[PBE] molybdenum rhenium telluride MoReTe4 in P-6m2: density of states within about 0.2 eV of the Fermi level = 0.554 states/eV per atom, spin polarisation near the Fermi level = 28.10 %, largest spin moment on one atom = 0.442 μB
[PBE] ordered Mg0.2Zn0.8S in R3m: hole mass (harmonic mean over directions) = 0.474 m_e
[rev-vdW-DF2] Si4GeSn3 in Cmm2, +1.6% biaxial strain in the (001) plane, other dimensions held: density of states within about 0.2 eV of the Fermi level = 0.032 states/eV per atom
[MACE-MPA-0 (machine-learned potential)] Mn-Fe-Pt compound MnFe4Pt5 in P2/m (remark: not the ground state; without LO-TO splitting): highest zone-center phonon = 234 cm⁻¹
[r2SCAN+rVV10] lanthanum iron aluminum oxide La2FeAlO6 in Fm-3m, at 2.5 GPa: magnetic moment = 0.50 μB per atom
[PBE] ZrSeTe, two-dimensional (2D) nanosheet, using the TiSeTe cell parameters: computed band gap = 0.00 eV
[PBE] hexagonal NiS, uniaxial [1-100] strain of +1.5%: lattice constant a = 3.480 Å, lattice constant c = 5.181 Å, density = 5.619 g/cm³, mean distance to the nearest neighbour = 2.368 Å, shortest distance from Ni to its first shell of neighbours = 2.367 Å, longest distance from Ni to its first shell of neighbours = 2.591 Å; vs experiment: unstrained NiS (NiAs type, P63/mmc): density = 5.5 g/cm³; unstrained NiS (hexagonal, P63/mmc): a = 9.616 Å
[PBE] In2CO in P3m1: volume = 17.1 Å³ per atom
[MACE-MPA-0 (machine-learned potential)] ordered Mo0.5W0.5Sb in P-3m1: lowest optical phonon at the zone centre (negative if imaginary) = 20.19 cm⁻¹
[LDA] NbW2MoSi8 in P2/m, +1% biaxial strain in the (010) plane: density of states within about 0.4 eV of the Fermi level = 0.215 states/eV per atom, mean in-plane stress, positive in tension = 4.206 GPa
[PBE] O3-NaCrO2, using the NaMoO2 cell parameters: magnetic moment = 0.75 μB per atom
[HSE06@PBE] indium aluminum oxide InAlO3 in R32, (11-20) biaxial strain, ε_∥ = +1.6%, ε_⊥ = 0: computed smallest direct gap = 4.206 eV
[PBE] Fe-Ni compound Fe5Ni in Cmmm, +4.5% shear deformation between [100] and [010]: mean distance to the nearest neighbour = 2.465 Å, shortest distance from Fe to its first shell of neighbours = 2.460 Å, longest distance from Fe to its first shell of neighbours = 2.487 Å
[WC] antiperovskite La3InN: computed band gap = 0.00 eV
[HSE06@PBE] In2BN3 in P63mc: computed band gap = 1.33 eV
[PBE] ordered Mg0.5Cd0.5HfO3 in R3, +3.38% shear deformation between [0001] and [11-20]: computed smallest direct gap = 3.575 eV
[PET-OMat-S+D3(BJ) (machine-learned potential)] hafnium platinum silicide HfPtSi in Pnma, +0.5% (001) biaxial strain (remark: without LO-TO splitting): highest zone-center phonon = 394 cm⁻¹
[PET-OMAD-S+D3(BJ) (machine-learned potential)] ordered Cd0.5Zn0.5F2 in Cmmm, uniaxial [100] strain of -1%: energy relative to the unstrained cell = 0.442 meV/atom, uniaxial stress, positive in tension = -1.067 GPa
[r2SCAN] vanadium tungsten molybdenum silicide VW2MoSi8 in P4/mmm (remark: doubtful: it includes the strain energy of another functional's geometry): formation energy = -0.37 eV per atom
[rev-vdW-DF2] Pt5S3Se7 in Cm: volume = 20.4 Å³ per atom
[r2SCAN+D3(BJ)] AuGaSSe in Cm, +1% biaxial strain in the (001) plane: longest distance from Ga to its first shell of neighbours = 2.551 Å, strain normal to the (001) plane = -1.550 %
[PBEsol] Mg2SO in P4/mmm, -1% (001) biaxial strain: computed band gap = 3.18 eV
[r2SCAN] lanthanum palladium boride LaPd3B in Pm-3m, at 16 GPa: computed band gap = 0.00 eV
[WC] ordered Sr0.5Ba0.5F2 in P4/mmm (remark: doubtful): hole mass (harmonic mean over directions) = 2.886 m_e